r2SCAN on r2SCAN+rVV10 geometries run on Si in place of Hf paired with a vacancy of O at the 180° domain wall on (010) in polar orthorhombic (Pca21) Hf0.5Zr0.5O2, with the tetragonal pattern kept and the polar layers in register, cations ordered in planes that alternate along c, charge 0, defect at (0, 0, 0) and (0.25, -0.25, 0.25) of the non-polar parent's cell, 3-fold O site, one defect per 53 Å² of wall, wall moving with oxygen staying in its cation tetrahedron (remark: not checked against measurements; the defect partly reverses its neighbours; the wall slides freely from some places; only estimated from the clean wall's barrier) finished: ΔE_barrier for the DW to pass the defect, overall, easier direction = 1.174 eV, largest overall uphill energy for the domain wall to get past the defect, harder of the two directions = 1.294 eV